Simulation summary

At the r2SCAN+rVV10 level, SnH6C2OSF2 [P-1, no. 2] shows a H–C nearest-neighbor distance of 1.09 Å, an O–S nearest-neighbor distance of 1.54 Å and a Sn–F nearest-neighbor distance of 2.04 Å.
According to r2SCAN+rVV10, Np3 Se8 Tl4 Y1 [R-3m, no. 166] has an Y–Se nearest-neighbor distance of 2.88 Å, a Np–Se nearest-neighbor distance of 2.93 Å and a Tl–Se nearest-neighbor distance of 3.29 Å.
According to DFT-r2SCAN, Bi3 Cu1 Pd12 [P4/mmm, no. 123] has a Pd–Cu nearest-neighbor distance of 2.71 Å, a closest Pd–Pd contact distance of 2.71 Å and a Pd–Bi nearest-neighbor distance of 2.79 Å.
At the r2SCAN+rVV10 level, Bi2 La4 Te1 [I-42d, no. 122] shows a La–Te nearest-neighbor distance of 3.20 Å and a La–Bi nearest-neighbor distance of 3.27 Å.
According to DFT-r2SCAN, SrCuF4 [Cmc21] has a Cu–F nearest-neighbor distance of 1.86 Å and a Sr–F nearest-neighbor distance of 2.48 Å.
According to r2SCAN+rVV10, P1 S2 Te3 Y6 [C2/m, no. 12] has an Y–P nearest-neighbor distance of 2.73 Å, an Y–S nearest-neighbor distance of 2.77 Å and an Y–Te nearest-neighbor distance of 3.11 Å.
According to r2SCAN+U, Mg2 Mo1 O6 Ta1 [P2_1/m, no. 11] has a Ta–O nearest-neighbor distance of 1.95 Å, a Mg–O nearest-neighbor distance of 1.99 Å and a Mo–O nearest-neighbor distance of 2.10 Å.
According to DFT-r2SCAN, In1 O1 Sn1 Y4 [Cmcm, no. 63] has an Y–O nearest-neighbor distance of 2.31 Å, an Y–In nearest-neighbor distance of 3.10 Å and an Y–Sn nearest-neighbor distance of 3.25 Å.